DFT results

## CsSrH3 (space group Pm-3m), +1% uniaxial strain along [001]
PET-OMat-S (machine-learned potential) results
frequency of the lowest Γ-point optical mode (negative values denote imaginary frequencies): 55.56 cm-1

## Ag2HgSnSTe3 (space group Cm)
PET-OMat-S (machine-learned potential) results
frequency of the lowest Γ-point optical mode (negative values denote imaginary frequencies): 16.03 cm-1

## CuGa2PSe2 (space group I-4m2)
PET-OMAD-S (machine-learned potential) results
frequency of the lowest Γ-point optical mode (negative values denote imaginary frequencies): 66.55 cm-1

## tetragonal LaTi2B2 (space group I4/mmm, #139)
MACE-MPA-0 (machine-learned potential) results
frequency of the lowest Γ-point optical mode (negative values denote imaginary frequencies): 62.51 cm-1

## tetragonal ordered PbHf0.5Ti0.5O3 (space group P4/mmm, #123)
MACE-MPA-0 (machine-learned potential) results
frequency of the lowest Γ-point optical mode (negative values denote imaginary frequencies): -200.6 cm-1

## tetragonal Au4SnSb (space group P4mm, #99)
SevenNet-l3i5 (machine-learned potential) results
remark: doubtful: it relaxed to a cell whose proportions differ from the given one's by over 8%
frequency of the lowest Γ-point optical mode (negative values denote imaginary frequencies): 34.04 cm-1

## tetragonal CrRh6Ru (space group P4/mmm, #123)
SevenNet-l3i5 (machine-learned potential) results
frequency of the lowest Γ-point optical mode (negative values denote imaginary frequencies): 98.26 cm-1

## RbZn4As3 (space group P4/mmm), +1% biaxial strain in the (001) plane
DFT-r2SCAN results
remark: doubtful: differences from other cells or methods may come from unequal k-meshes, smearings or other settings
frequency of the lowest Γ-point optical mode (negative values denote imaginary frequencies): -83.60 cm-1